Computed values

We ran r²SCAN+rVV10 on a substitutional Cu impurity at the Al site (site 3 of 3) in h-TiAl$_{2}$ (1 of 24 replaced) and found that its energy of substitution is 0.5 eV.
We ran HSE06 on Co$_{2}$AlGe in P4/mmm and found that its density of states within about 0.4 eV of the Fermi energy is 0.237 states/eV per atom.
We ran LDA on a MgZn$_{2}$Te$_{3}$(010) slab in Cc (19.8 Å thick film) and found that its electron affinity χ is 3.8 eV.
We ran PET-OMat-S (machine-learned potential) on a CoNiSi(110) slab in Pnma (5.9 Å thick film) and found that its E$_{surf}$ is 2.3 J/m2.
When a neutral Pd-on-Mo antisite in MoPd4 in I4/m (30-atom cell) is calculated with r²SCAN, the density of states within about 0.4 eV of the Fermi energy is 0.812 states/eV per atom.
We ran MS-PBEl on an AgAl(001) slab in Fd$\bar{3}$m (8.0 Å thick film) and found that its density of states within about 0.2 eV of the Fermi energy is 0.454 states/eV per atom.
We ran r²SCAN on Ac$_{2}$Cd$_{2}$AsPO$_{2}$ in Imma and found that its average nearest-neighbor distance around As (CN = 4) is 2.767 Å.
When AlGa$_{3}$S$_{6}$ in Cm is calculated with LDA, the direction-averaged hole mass m$_{h}$ (harmonic mean) is 0.681 m_0.